Calculated properties

| formula | case | functional | remark | total ionization cross section at an incident electron energy of 70 eV [Å²] | total ionization cross section at an incident electron energy of 100 eV [Å²] | total ionization cross section at an incident electron energy of 200 eV [Å²] | total ionization cross section at an incident electron energy of 500 eV [Å²] | total ionization cross section at an incident electron energy of 1000 eV [Å²] |
|---|---|---|---|---|---|---|---|---|
| gaseous In(acac)3 | name: tris(acetylacetonato)indium | binary-encounter-Bethe (BEB) theory on G0W0 levels//ωB97X-D3(BJ) | not checked against measurements | 52.5 | 52.0 | 42.5 | 25.6 | 15.7 |
| gaseous Ti(NHtBu)(OMe)3 | name: (tert-butylamido)trimethoxotitanium | binary-encounter-Bethe (BEB) theory on Hartree-Fock orbitals with an ωB97M-V threshold | not checked against measurements | 28.2 | 28.1 | 23.1 | 13.9 | 8.50 |
| gaseous SiCl2(NMe2)2 | name: dichlorobis(dimethylamino)silane | binary-encounter-Bethe (BEB) theory on G0W0 levels//ωB97X-D3(BJ) | not checked against measurements | 26.5 | 25.6 | 20.0 | 11.6 | 6.99 |
| gaseous TaCl4(Me-amd) | name: tetrachloro(N,N'-dimethylacetamidinato)tantalum | binary-encounter-Bethe (BEB) theory on G0W0 levels//ωB97X-D3(BJ) | not checked against measurements | 33.8 | 32.6 | 25.5 | 14.8 | 8.91 |
| gaseous Ir(OAc)3 | name: tris(acetato)iridium | binary-encounter-Bethe (BEB) theory on G0W0 levels//ωB97X-D3(BJ) | not checked against measurements | 30.5 | 30.6 | 25.5 | 15.6 | 9.59 |
| gaseous PF2 | name: phosphorus difluoride | binary-encounter-Bethe (BEB) theory on G0W0 levels//ωB97X-D3(BJ) | not checked against measurements | 5.10 | 5.26 | 4.58 | 2.91 | 1.82 |
| gaseous SiMe3(SMe) | name: (methanethiolato)trimethylsilane | binary-encounter-Bethe (BEB) theory on G0W0 levels//ωB97X-D3(BJ) | not checked against measurements | 20.5 | 19.5 | 14.9 | 8.45 | 5.05 |
| gaseous SiCl2(NHtBu) | name: (tert-butylamido)dichlorosilicon | binary-encounter-Bethe (BEB) theory on G0W0 levels//ωB97X-D3(BJ) | not checked against measurements | 23.8 | 22.9 | 17.8 | 10.3 | 6.18 |
| gaseous InMe2(vinyl) | name: dimethyl(vinyl)indium | binary-encounter-Bethe (BEB) theory on G0W0 levels//ωB97X-D3(BJ) | not checked against measurements | 16.7 | 16.1 | 12.8 | 7.63 | 4.66 |
| gaseous Hf(MeCp)2Me(OMe) | name: methoxo(methyl)bis(methylcyclopentadienyl)hafnium | binary-encounter-Bethe (BEB) theory on G0W0 levels//ωB97X-D3(BJ) | not checked against measurements | 43.8 | 42.4 | 33.3 | 19.4 | 11.7 |
| gaseous PMe2(OiPr) | name: isopropoxydimethylphosphine | binary-encounter-Bethe (BEB) theory on G0W0 levels//ωB97X-D3(BJ) | not checked against measurements | 20.7 | 20.0 | 15.8 | 9.18 | 5.55 |
| gaseous Ti(SH)3 | name: tris(sulfanyl)titanium | binary-encounter-Bethe (BEB) theory on G0W0 levels//ωB97X-D3(BJ) | not checked against measurements | 16.6 | 15.6 | 11.8 | 6.71 | 4.01 |
| gaseous SeMe(NEt2) | name: (diethylamido)(methyl)selenium | binary-encounter-Bethe (BEB) theory on G0W0 levels//ωB97X-D3(BJ) | not checked against measurements | 22.3 | 21.4 | 16.6 | 9.55 | 5.74 |
| gaseous Hf(SiH3)Cl3 | name: trichloro(silyl)hafnium | binary-encounter-Bethe (BEB) theory on G0W0 levels//ωB97X-D3(BJ) | not checked against measurements | 18.8 | 17.8 | 13.6 | 7.70 | 4.60 |